Q: What does PBEsol give for a (110) surface slab of Li₂CdSb (thickness ≈ 7 Å, Mg substituted for the outermost Cd)?
A: The mean distance to the nearest neighbour is 2.847 Å, the height between the outermost atoms is 4.813 Å and the distance from a replaced site to the nearest atom of the rest of the film is 2.934 Å.

Task: estimate the PBEsol result for VWCr₂ (Fm-3m, No. 225) (remark: without LO-TO splitting).
Answer: top optical phonon 314 cm-1

Task: estimate the AM05 result for FeCo₃Al₂ (P4/mmm, No. 123) (remark: doubtful: the average over energy may be far from the value at the Fermi level itself, and can even change the other way).
Answer: density of states within about 0.4 eV of the Fermi level 0.534 states/eV per atom and spin polarisation near the Fermi level -15.11 %

Q: What does r2SCAN give for the Cd_Zn defect in ZnInAsSe (R3m, No. 160) (substitution level 1/7)?
A: The substitution energy is 0.00 eV.

Q: What does BEEF-vdW give for the Ca₂Sn₂AsP(110) surface (P4mm, No. 99) (5.9 Å thick) (remark: doubtful)?
A: The density of states within about 0.2 eV of the Fermi level is 0.412 states/eV per atom.

Q: What does r2SCAN give for LiAg2Cl3 (I4/mmm)?
A: The shear modulus (Hill average) is 6.82 GPa, the Young's modulus (Hill average) is 19.47 GPa, the Poisson's ratio (Hill average) is 0.427, the longitudinal speed of sound in a polycrystal is 3.460 km/s, the transverse speed of sound in a polycrystal is 1.234 km/s and the elastic Debye temperature is 152.9 K.

Task: estimate the PBEsol result for Rb₃CrH₆ (Fm-3m, No. 225).
Answer: largest spin moment on one atom 2.234 μB

Q: What does PET-OMAD-S (machine-learned potential) give for the MoSi₂(001) surface (Pnma, No. 62) (16.7 Å thick)?
A: The surface energy is 2.71 J/m2.

Task: estimate the PET-OMat-S (machine-learned potential) result for MnFeCoPd (P4mm, No. 99) (remark: doubtful: it relaxed to a cell whose proportions differ from the given one's by over 8%).
Answer: lowest optical phonon at the zone centre (negative if imaginary) 127.3 cm⁻¹

Task: estimate the BEEF-vdW result for the neutral V_N defect (site 1 of 4) in In₅AlN₄As₂ (P3m1, No. 156) (supercell of 36 atoms).
Answer: density of states within about 0.4 eV of the Fermi level 0.215 states/eV per atom

Q: What does r2SCAN give for CaZr₂Zn₆ (P6/mmm, No. 191)?
A: The lattice constant a is 7.572 Å and the lattice constant c is 3.250 Å.

Q: What does HSE06 give for the Se_F defect (next to 1 Hf and 1 Li) in Li₂CaHfF₈ (I-4, No. 82) (substitution level 1/32)?
A: The calculated widest gap near the Fermi level is 3.250 eV, the calculated gap between filled and empty levels is 2.156 eV, the net spin moment of the cell is 1 μB and the largest spin moment on one atom is 0.547 μB.

Q: What does PBEsol give for the Ag₂SiTe₃(010) surface (Cmc2₁, No. 36) (7.6 Å thick)?
A: The electron affinity is 4.16 eV.

Task: estimate the vdW-DF3-opt2 result for RhPt₂Zn₃ (P4/mmm, No. 123).
Answer: density of states within about 0.2 eV of the Fermi level 0.226 states/eV per atom

Task: estimate the TASK result for the RaO(11-20) surface (P6₃/mmc, No. 194) (15.5 Å thick).
Answer: ionization energy 1.45 eV

Task: estimate the PBEsol result for the Sc₄Ga₂O(100) surface (I4/mmm, No. 139) (10.4 Å thick).
Answer: work function 3.20 eV